crystal, symmetry, functional, result
BiO(NO3), Pcca, r2SCAN+rVV10, hole mass (along a) 3.7 m_e; hole mass (along b) 5.4 m_e; hole mass (along c) 20 m_e
Zr4Mo2Sn3C3, C2/c, r2SCAN meta-GGA, resistivity times mean free path along worst axis 44.2 ×10⁻¹⁶ Ω m²